Simulation summary

- amorphous-phase HfOF2, reaction Hf* + pyridine(g) → Hf(py)* (py = pyridine) at a top Hf atom (originally bonded to 6 F), in-plane supercell area: 1.39 nm2: ωB97M-V//r²SCAN+rVV10 (remark: not checked against measurements; a state may be metastable; one site of one small amorphous model) energy of reaction for ligand uptake -1.38 eV
- vacant N site with Cl introduced at the defect near the boundary between Si2N2O and (001)-oriented Si, located in Si, interface 1 at a distance of 0.2 Å: TASK (remark: one site in one model; shallow levels aren't counted) q(EF = E_VBM), Si 2 e, stable charge q with the Fermi energy at the bottom of the Si conduction band 0.00 e
- rutile GeO2 (P42/mnm), Fe on Ge's site, charge -1, spin 5/2, about D2h symmetry, nucleus: O with 2 Ge at 1.84 to 1.85 Å and 1 Fe at 1.96 Å, 1.96 Å from the atom with the most spin, mean of 4 alike: HSE06 smallest-magnitude principal value of the ¹⁷O hyperfine tensor -9.35 MHz, ¹⁷O principal hyperfine coupling constant (middle by magnitude) -12.2 MHz, ¹⁷O HFC principal value Aii (greatest in magnitude) -18.4 MHz, A_iso^core(¹⁷O) 2.77 MHz
- an extra Ge atom in organosilicate glass (SiCOH) with one methyl group to each Si, charge +2, mean over cells' lowest sites: r²SCAN (remark: the glass is a bond-switching model) q_Bader(Ge) 1.50 e, total spin moment of the cell 0.0 μ_B
- amorphous indium-gallium oxide (1:2 In:Ga), O atom (bonded to 2 In and 1 Ga; 3.97 Å from the defect) at interstitial H (charge +1; as a hydroxyl; nearest metals Ga at 2.5 Å, In at 2.6 Å, Ga at 2.6 Å, In at 2.7 Å and In at 2.9 Å): r²SCAN (remark: not checked against measurements; a learned potential made the glass; without the cell's charged background, about 0.2 eV higher per unit of positive charge; with the core hole its sign may differ) O 1s binding energy shift in the initial-state approximation, relative to the O mean in the pristine film -0.21 eV, initial-state O 1s core-level shift (CLS) from the same atom's binding energy in the pristine structure 0.19 eV
- pristine W(110), C atom (in C8H23HfN4; bonded to 2 H and N, and to 3 W of the surface) of reacted Hf(NMe2)4 (split into C8H23HfN4 (on W) and H (on W)), θ = 0.88 nm⁻²: RPBE ΔSCF on r²SCAN+rVV10 geometries (remark: not checked against measurements; other products may be lower) core-level C 1s binding-energy shift (relative to C bonded to 3 H and N in gaseous Hf(NMe2)4, a mean over 8 such atoms, after adding the adsorbate-free surface's work function) -0.69 eV
- gaseous Si(SiMe3)Cl2, name: dichloro(trimethylsilyl)silicon: binary-encounter-Bethe (BEB) theory on G0W0 levels//ωB97X-D3(BJ) (remark: not checked against measurements) electron energy at the ionization cross section maximum 66 eV
- pristine Cu(110), ordered monolayer of the phosphonic acid C6H7O3P (R-PO(OH)2 → RPO3H* + ½ H2, R = phenyl), molecules packed at 3.72 per nm², 1 to a cell: rev-vdW-DF2 (remark: this kind of calculation missed its lab check; such changes were mostly too negative; a thicker slab binds a little more weakly) work function shift relative to the uncoated surface -1.07 eV
- initially bare Al(111), then modified (added O: 3.6 per nm²), recoil ejection of AlO from the surface, kick along the outward normal to the group AlO as a whole with ligands that it shared with its neighbours, which has 6 Al-Al, 1 Al-O and 2 O-Al bonds to the surface and whose Al lies 0.61 Å below the highest atom, 0.83 nm² cell at 0 K, one trajectory after a recoil of 12.33 eV: r²SCAN molecular dynamics AlO center-of-mass kinetic energy along the surface normal at 7.28 fs 11.41 eV, AlO center-of-mass kinetic energy along the surface normal at 14.6 fs 9.88 eV, AlO center-of-mass kinetic energy along the surface normal at 22.01 fs 8.27 eV, AlO center-of-mass kinetic energy along the surface normal at 31.16 fs 6.55 eV, AlO center-of-mass kinetic energy along the surface normal at 40.97 fs 5.23 eV, AlO center-of-mass kinetic energy along the surface normal at 51.33 fs 4.22 eV
- alpha-Al2O3 (R-3c), Ca on Al's site next to interstitial H, charge +1, spin 1/2, about C1 symmetry, nucleus: O with 3 Al at 1.85 to 1.94 Å, 1 Ca at 2.08 Å and 1 O at 2.10 Å, 2.1 Å from the atom with the most spin: r²SCAN on HSE06 geometries nuclear quadrupole coupling constant of ¹⁷O -5.16 MHz, N↑ − N↓ in the atom's Voronoi cell 0.365 electrons
- amorphous indium-zinc oxide (2:1 In:Zn), In atom (neighbours O at 2.12, 2.12, 2.16, 2.17, 2.18 and 2.26 Å; nearest metal In at 3.10 Å), undefected host, quenched structure no. 4: HSE06 ΔSCF on r²SCAN geometries (remark: not checked against measurements; a learned potential made the glass) In 3d XPS binding energy shift vs. the mean over In atoms in the defect-free film -0.32 eV
- bare Cr2O3(01-12), reaction Cr(CH3COO)* + CH3COOH(g) → Cr(CH3COO)2* + H* (on O) at a top Cr atom (originally bonded to 5 O), 1.32 nm² cell: r²SCAN+rVV10 (remark: not checked against measurements; a state may be metastable) energy of reaction for ligand uptake -2.25 eV
- Al0.75Sc0.25N:P (wurtzite, 4.17% of anion sites substituted), stress-free, single Al36Sc12P2N46 special quasirandom structure, collective polarization reversal through the hexagonal-BN-like intermediate: HSE06 on r²SCAN+rVV10 geometries (remark: not checked against measurements) ferroelectric switching barrier 187.3 meV per formula unit
- β-Si3N4(0001) with 6.0 NH2/nm² and 6.0 NH/nm², band of the symmetric N-H stretch of hydrogen-bonded NH2 bonded to Hf and Si (one mode per cell) at the reacting site after the step N-H* + HfI4 → N-HfI3* + HI, slab model with a cell area of 1.5 nm²: PBEsol (remark: such values missed their lab check in r2SCAN+rVV10; the product may have lower forms) harmonic frequency 3263 1/cm
- hexafluoroacetylacetone (enol) adsorbed on GaN(0001), with OH on three in four of the top Ga atoms and H2O on the rest, coverage 0.95 per nm², reacted: split into C5HO2F6 (unbound) and H (on O), 1 O-H bond opened: RPBE-D3//r²SCAN+rVV10 (remark: not checked against measurements; the slab has an unscreened polarization field; the surface is metastable, as it has a lower form; other products may be lower) reactive chemisorption energy, gas-phase reference (negative = exothermic) -0.71 eV
- amorphous phase of In-Ga-Zn-O with 1:3:2 cation stoichiometry, 36 Ga atoms, undefected host, quenched structure no. 6: r²SCAN (remark: not checked against measurements; a learned potential made the glass) atom-to-atom spread (1σ) of the initial-state Ga 1s shift 0.18 eV, initial-state min(EB) − ⟨EB⟩ for Ga 1s -0.49 eV, maximum initial-state Ga 1s binding-energy shift relative to the mean over these atoms 0.41 eV